[r²SCAN] hexagonal GaN, S atom occupying a N lattice site adjacent to a N monovacancy, charge 0, Cs symmetry, local vibrational mode: the highest of 3, mainly a stretch of Ga-S, in a phonon gap (remark: the structure may be metastable in r2SCAN): fractional contribution of the defect's sulfur atom to the kinetic energy of the mode = 0.76, kinetic energy fraction of the mode localized on a Ga neighbor at 2.27 Å from the defect S = 0.17, angle of the mode eigenvector to the crystallographic c axis at the defect's sulfur atom = 73 °